Calculated properties

HSE06 on r2SCAN geometries run on amorphous In-Ga-Zn-O (In:Ga:Zn = 5:1:3), O atom (bonded to 4 In; 2.81 Å from the defect) at interstitial H (charge -1; as H on metal; nearest metals In at 1.8 Å, Ga at 2.0 Å, Ga at 2.6 Å, Zn at 2.8 Å and In at 3.4 Å) (remark: such values missed their lab check; a learned potential made the glass; usually not the lowest form at this charge) finished: ¹⁷O quadrupole coupling C_Q (eQV_zz/h) = -2.56 MHz
HSE06 on r2SCAN geometries run on a-InGaZnO4 (cooling rate 3 K/ps), O atom (bonded to 1 In, 1 Ga and 1 Zn; 3.06 Å from the defect) at an O vacancy (charge +2; the missing O was bonded to 3 In; nearest metals In at 2.2 Å, In at 2.3 Å, In at 2.4 Å, Zn at 2.8 Å and Ga at 3.4 Å) (remark: such values missed their lab check; a learned potential made the glass; includes a lasting rearrangement of the glass) finished: ¹⁷O quadrupole coupling C_Q (eQV_zz/h) = 4.11 MHz